Simulation summary

Q: What does DFT-HSE06 give for Al4PSb3 (P-4m2)?
A: The calculated energy band gap is 1.47 eV.

Q: What does r²SCAN+SOC give for ScCuAl<sub>2</sub> (C2/m, monoclinic)?
A: The calculated energy band gap is 0.00 eV.

Task: estimate the PBEsol+DMFT result for TaRu<sub>3</sub>Co<sub>2</sub> (P-6m2, hexagonal).
Answer: calculated energy band gap 0.00 eV

Task: estimate the DFT-HSE06 result for Ca3Sn2PbSe6 (C2/m).
Answer: calculated energy band gap 0.28 eV

Task: estimate the PBEsol+DMFT result for PdPtCl<sub>6</sub> (R-3, rhombohedral).
Answer: calculated energy band gap 0.00 eV

Task: estimate the optPBE-vdW result for TaRu<sub>3</sub> (Pm-3m, cubic).
Answer: calculated energy band gap 0.00 eV

Q: What does GW (G₀W₀@r²SCAN) give for ZrSSe (Pnma, orthorhombic)?
A: The calculated energy band gap is 1.44 eV.
In the lab, ZrSSe (P-3m1) shows a band gap of 1.46 eV (single crystal, n-type, approximate).

Task: estimate the DFT-HSE06 result for KNaCu<sub>2</sub>Se<sub>2</sub> (P-3m1, trigonal) (biaxially strained by -3% in the (0001) plane, cell otherwise fixed).
Answer: calculated energy band gap 1.31 eV

Task: estimate the r²SCAN0 result for hexagonal La<sub>2</sub>O<sub>3</sub> (uniaxially strained by -0.75% along [1-100]).
Answer: calculated energy band gap 6.34 eV
In experiments on unstrained La2O3 (P-3m1), the band gap is 6.0 eV.

Q: What does HISS give for MnAl<sub>2</sub>Te<sub>4</sub> (I-42m, tetragonal) (+1.12% shear deformation between [001] and [110])?
A: The calculated energy band gap is 2.36 eV.

Task: estimate the DFT (LDA) result for ScCoFeGe<sub>2</sub> (I-4m2, tetragonal).
Answer: calculated energy band gap 0.00 eV

Q: What does r²SCAN+D4 give for ordered SrS<sub>0.2</sub>Se<sub>0.8</sub> (I4/mmm, tetragonal) (at 4 GPa)?
A: The calculated energy band gap is 2.51 eV.

Task: estimate the DFT-HSE06 result for Ga3Al2As3P2 (Cm) (+0.75% shear strain between [001] and [010]).
Answer: calculated energy band gap 2.06 eV

Q: What does B3LYP+SOC give for stannite Cu2CdSiTe4 (I-42m) (+1% biaxial strain in the (001) plane)?
A: The calculated energy band gap is 1.09 eV.

Q: What does DFT-PBEsol give for CdSiN<sub>2</sub> (I-42d, tetragonal) ((001) biaxial strain, ε = -2.4%)?
A: The calculated energy band gap is 1.85 eV.

Q: What does HLE17 give for CaBi<sub>2</sub>O<sub>6</sub> (P-31m, trigonal)?
A: The calculated energy band gap is 1.48 eV.

Q: What does r²SCAN+D3(BJ) give for Rb<sub>2</sub>Pd<sub>3</sub>Se<sub>4</sub> (Fmmm, orthorhombic) (in the Cs<sub>2</sub>Pd<sub>3</sub>Se<sub>4</sub> lattice)?
A: The calculated energy band gap is 1.06 eV.

Q: What does DFT-HSE06 give for LaHf<sub>2</sub>Zn (P4/mmm, tetragonal)?
A: The calculated energy band gap is 0.00 eV.

Q: What does rSCAN give for Mo<sub>2</sub>N (R-3m, rhombohedral)?
A: The calculated energy band gap is 0.00 eV.
In experiments on Mo2N (phase not stated), the band gap is 0 eV (a metal, no gap).

Q: What does DFT-HSE06 give for TaInS<sub>2</sub> (P-6m2, hexagonal)?
A: The calculated energy band gap is 0.00 eV.

Task: estimate the LAK result for MgSi (Pnma, orthorhombic).
Answer: calculated energy band gap 0.00 eV

Q: What does r²SCAN+SOC give for TaWMo<sub>4</sub> (Cmmm, orthorhombic) ((010) biaxial strain, ε = -3%)?
A: The calculated energy band gap is 0.00 eV.

Task: estimate the DFT (LDA) result for AgBiSF<sub>2</sub> (Cmcm, orthorhombic) (remark: doubtful: it relaxed to a cell whose proportions differ from the given one's by over 8%).
Answer: calculated energy band gap 1.90 eV

Task: estimate the DFT-PBEsol result for Ni<sub>2</sub>In (Fd-3m, cubic).
Answer: calculated energy band gap 0.00 eV

Task: estimate the DFT-HSE06 result for MgHg<sub>3</sub>ZnTe<sub>5</sub> (R3m, rhombohedral) (at 3 GPa).
Answer: calculated energy band gap 0.76 eV

Task: estimate the GW (G₀W₀@HSE06) result for BeZn2S3 (P3m1) (at 1 GPa).
Answer: calculated energy band gap 4.60 eV

Q: What does vdW-DF2 give for Hf<sub>2</sub>PdPt<sub>3</sub>Au<sub>2</sub> (C222, orthorhombic)?
A: The calculated energy band gap is 0.00 eV.

Q: What does PBEsol+D3(BJ) give for AgAlSiSe<sub>4</sub> (I-4, tetragonal) (uniaxially strained by -1% along [001])?
A: The calculated energy band gap is 1.65 eV.

Q: What does HSE03 give for WPt<sub>3</sub>S<sub>8</sub> (P-3m1, trigonal)?
A: The calculated energy band gap is 0.00 eV.

Task: estimate the HSE12 result for Li3Zn (P4/mmm) (remark: doubtful: it relaxed to a cell whose proportions differ from the given one's by over 8%).
Answer: calculated energy band gap 0.00 eV

Q: What does TASK give for B<sub>3</sub>P<sub>2</sub>Sb (P3m1, trigonal) ((0001) biaxial strain, ε = +0.5%)?
A: The calculated energy band gap is 0.54 eV.

Task: estimate the DFT-HSE06 result for Na<sub>4</sub>Ni<sub>3</sub>Pd<sub>3</sub> (Cm, monoclinic).
Answer: calculated energy band gap 0.00 eV